Computed values

DFT-PBEsol gives the (100) surface of YMnSi (P4/nmm) (7.8 Å film) a surface energy σ of 1.78 J m⁻².

PBEsol+D3(BJ) gives alpha-Al2O3 (0001) (6.6 Å slab) (remark: doubtful: it includes the strain energy of another functional's geometry) a surface energy σ of 2.24 J m⁻². When Al2O3 (R-3c) is measured, the mean surface energy is 1 J/m² (from equilibrium with liquid nickel, sessile drop).

DFT-PBEsol predicts that GaIn2Sb3 (11-20) (#156) (6.8 Å slab) has a surface energy σ of 0.48 J m⁻².

PBE+D3 predicts that KCsTe3 (110) (#36) (6.9 Å slab) (remark: doubtful: it includes the strain energy of another functional's geometry) has a surface energy σ of 0.25 J m⁻².

MACE-MPA-0 (machine-learned potential) predicts that the (001) surface of Al4GeO8 (C2/m) (15.1 Å film) has a surface energy σ of 1.27 J m⁻².

DFT (LDA) gives Si3C (11-20) (#156) (10.1 Å slab) (remark: doubtful: it includes the strain energy of another functional's geometry) a surface energy σ of 0.72 J m⁻².

DFT-PBEsol predicts that Co2GeSi (001) (#4) (8.9 Å slab) (remark: doubtful: it includes the strain energy of another functional's geometry) has a surface energy σ of 2.20 J m⁻².

DFT-PBE predicts that InScY2N4 (11-20) (#166) (6.7 Å slab) (remark: doubtful: it includes the strain energy of another functional's geometry) has a surface energy σ of 1.83 J m⁻².

PET-OMat-S (machine-learned potential) gives β-CsCl (110) (12.2 Å slab) a surface energy σ of 0.18 J m⁻².

DFT (LDA) predicts that rutile VO2 (100) (#136) (4.6 Å slab) (remark: doubtful: it includes the strain energy of another functional's geometry) has a surface energy σ of 1.27 J m⁻².

DFT-PBEsol predicts that epsilon-FeSi (001) (#198) (4.4 Å slab) (remark: doubtful) has a surface energy σ of 2.56 J m⁻².

DFT-PBEsol gives the (100) surface of AlSb (I-4m2) (16.3 Å film) a surface energy σ of 0.53 J m⁻².